At the GGA-PBE level, a (010) slab of ZrHfSi2 (space group P21/m) (3.8 Å film) shows an average nearest-neighbor distance of 2.575 Å, a film thickness (nucleus to nucleus) of 2.128 Å and a shortest interatomic contact of 2.431 Å.

According to GGA-PBE, the (010) surface of VTaNbC3 (space group Imm2) (8.8 Å film) has an average nearest-neighbor distance of 2.092 Å, a film thickness (nucleus to nucleus) of 6.713 Å and a shortest interatomic contact of 1.978 Å.